## W (Pm-3n, no. 223), Ru diffusing by the vacancy mechanism, substituting for W, as a complex with a vacant W site
optB86b-vdW on r²SCAN geometries results
remark: the same calculation in r2SCAN missed its lab check on differences between solutes
activation energy of diffusion with equilibrium vacancies: 6.40 eV
activation energy of diffusion at a fixed vacancy concentration: 2.79 eV

## TiAlN2 (I41/amd, no. 141), Mn diffusing by the vacancy mechanism, ordered-alloy cell, substitutional defect at N as a complex with a N monovacancy
RPBE on r²SCAN geometries results
remark: the same calculation in r2SCAN missed its lab check; a lower path may be missing; diffusion in real samples may be far faster
activation energy of diffusion with equilibrium vacancies (against N2): 5.24 eV

## W2C (P-31m, no. 162), Ag diffusing by the vacancy mechanism, substitutional on the W site, paired with a W vacancy, chemical potentials limited by the elemental phases or spontaneous vacancy formation, competing compounds neglected
RPBE on r²SCAN geometries results
remark: the same calculation in r2SCAN missed its lab check; diffusion in real samples may be far faster
activation energy of diffusion with equilibrium vacancies (W-rich): 4.23 eV
activation energy of diffusion with equilibrium vacancies (C-rich): 4.18 eV

## TaSi2 (P6222), Pt migration by the vacancy mechanism, on Ta's site, paired with a vacancy of Ta, rich limits set by the pure elements or spontaneous vacancies, ignoring other compounds
optB86b-vdW on r²SCAN geometries results
remark: the same calculation in r2SCAN missed its lab check; an upper bound; diffusion in real samples may be far faster
activation energy of diffusion with equilibrium vacancies (Ta-rich): 8.25 eV
activation energy of diffusion with equilibrium vacancies (Si-rich): 6.89 eV

## Ta2N (P-31m, no. 162), W diffusing by the vacancy mechanism, substitutional on the Ta site, paired with a Ta vacancy, chemical potentials limited by the elemental phases or spontaneous vacancy formation, competing compounds neglected
RPBE on r²SCAN geometries results
remark: the same calculation in r2SCAN missed its lab check; diffusion in real samples may be far faster
activation energy of diffusion with equilibrium vacancies (Ta-rich): 5.53 eV
activation energy of diffusion with equilibrium vacancies (N-rich): 4.36 eV

## VN (P-6m2, no. 187), Cu diffusing by the vacancy mechanism, substitutional on the V site, paired with a V vacancy, chemical potentials limited by the elemental phases or spontaneous vacancy formation, competing compounds neglected
optB86b-vdW on r²SCAN geometries results
remark: the same calculation in r2SCAN missed its lab check; a structure wasn't relaxed in its final electronic state; diffusion in real samples may be far faster
activation energy of diffusion with equilibrium vacancies (V-rich): 6.71 eV
activation energy of diffusion with equilibrium vacancies (N-rich): 3.97 eV

## MoSi2 (I4/mmm, no. 139), W diffusing by the vacancy mechanism, substitutional on the Mo site, paired with a Mo vacancy, chemical potentials limited by the elemental phases or spontaneous vacancy formation, competing compounds neglected
RPBE on r²SCAN geometries results
remark: the same calculation in r2SCAN missed its lab check; may not be converged with the cell's size; a structure wasn't relaxed in its final electronic state; diffusion in real samples may be far faster
activation energy of diffusion with equilibrium vacancies (Mo-rich): 9.79 eV
activation energy of diffusion with equilibrium vacancies (Si-rich): 8.41 eV

## TiSi2 (Fddd), Sn migration by the vacancy mechanism, on Si's site, paired with a vacancy of Si, axes a < b < c, rich limits set by the pure elements or spontaneous vacancies, ignoring other compounds
RPBE on r²SCAN geometries results
remark: the same calculation in r2SCAN missed its lab check; diffusion in real samples may be far faster
activation energy of diffusion with equilibrium vacancies (Ti-rich): 2.03 eV
activation energy of diffusion with equilibrium vacancies (Si-rich): 2.80 eV

## Cu (Fm-3m, no. 225), Fe diffusing by the vacancy mechanism, substituting for Cu, as a complex with a vacant Cu site
r²SCAN results
remark: this method missed its lab check on differences between solutes
activation energy of diffusion with equilibrium vacancies: 1.93 eV
activation energy of diffusion at a fixed vacancy concentration: 0.77 eV

## Ir (Fm-3m, no. 225), Co diffusing by the vacancy mechanism, substituting for Ir, as a complex with a vacant Ir site
r²SCAN results
remark: this method missed its lab check on differences between solutes
activation energy of diffusion with equilibrium vacancies: 4.05 eV
activation energy of diffusion at a fixed vacancy concentration: 2.39 eV

## HfC (Fm-3m, no. 225), Cu diffusing by the vacancy mechanism, substitutional on the C site, paired with a C vacancy, chemical potentials limited by the elemental phases or spontaneous vacancy formation, competing compounds neglected
optB86b-vdW on r²SCAN geometries results
remark: the same calculation in r2SCAN missed its lab check; diffusion in real samples may be far faster
activation energy of diffusion with equilibrium vacancies (Hf-rich): 3.31 eV
activation energy of diffusion with equilibrium vacancies (C-rich): 4.73 eV

## Ti2AlN (P63/mmc, no. 194), Cu diffusing by the vacancy mechanism, substituting for Al, as a complex with a vacant Al site
PBEsol on r²SCAN geometries results
remark: the same calculation in r2SCAN missed its lab check; diffusion in real samples may be far faster
activation energy of diffusion with equilibrium vacancies (against bulk Al): 4.03 eV